When unstrained CdSe (hexagonal, P63mc) is measured, the band gap is 1.74 eV. With DFT-HSE06, we obtain for wurtzite CdSe (#186) (+4.5% shear strain between [11-20] and [0001]) a calculated E_g of 1.5 eV.